At the PBEsol+SOC level, Au6NiBi (P4/mmm) shows a density of states within about 0.2 eV of the Fermi energy of 0.418 states/eV per atom.
According to r²SCAN, Ga$_4$Ta$_2$Sc (I4/mmm) ((001) plane strained biaxially by +1.5%) has a density of states within about 0.2 eV of the Fermi energy of 0.365 states/eV per atom, a ΔE vs. the undeformed cell of 6.882 meV atom⁻¹ and a mean in-plane stress σ$_∥$ (positive = tensile) of 4.174 GPa.
At the GGA-PBEsol level, Zr$_2$NbN (Immm) shows a density of states within about 0.2 eV of the Fermi energy of 0.672 states/eV per atom and an average v$_F$ of 2.726 10⁵ m/s.
According to GAM, Pt$_2$TaSe$_3$Te$_3$ (Cm) (under an applied pressure of 4 GPa) (remark: doubtful: the average over energy may be far from the value at the Fermi level itself, and can even change the other way) has a density of states within about 0.2 eV of the Fermi energy of 0.505 states/eV per atom.
According to vdW-DF2, tellurium (Pm$\bar{3}$m) has a density of states within about 0.2 eV of the Fermi energy of 0.704 states/eV per atom and an average v$_F$ of 13.55 10⁵ m/s.
At the r²SCAN level, Ag$_2$TaHf$_5$ (P$\bar{4}$m2) shows a density of states within about 0.2 eV of the Fermi energy of 0.867 states/eV per atom.
At the TPSS level, ZnIr$_4$Ca$_2$Si$_3$ (P$\bar{4}$m2) shows a density of states within about 0.2 eV of the Fermi energy of 0.314 states/eV per atom.
According to HSEsol, IrFe$_5$ (Amm2) has a density of states within about 0.2 eV of the Fermi energy of 0.469 states/eV per atom and a spin polarization around the Fermi energy of -39.52 %.
According to OFR2, RhSr$_2$RaO$_5$ (Immm) (cell parameters taken from BaSr$_2$RhO$_5$) (remark: doubtful: the average over energy may be far from the value at the Fermi level itself, and can even change the other way) has a density of states within about 0.2 eV of the Fermi energy of 0.449 states/eV per atom.
According to HSE, SmB₅C (No. 99) has a density of states within about 0.2 eV of the Fermi energy of 0.102 states/eV per atom, a spin polarization around the Fermi energy of 6.16 % and a largest local magnetic moment (spin contribution) of 5.635 μ_B.
At the r²SCAN level, HfRh5 (Cmmm) shows a density of states within about 0.2 eV of the Fermi energy of 1.062 states/eV per atom.
According to GGA-PBEsol, Rh$_3$Pt$_2$Co$_2$ (R3m) (cell parameters taken from Co$_2$Pt$_2$Cu$_3$) has a density of states within about 0.2 eV of the Fermi energy of 1.340 states/eV per atom, a spin polarization around the Fermi energy of -4.71 % and a largest local magnetic moment (spin contribution) of 1.654 μ_B.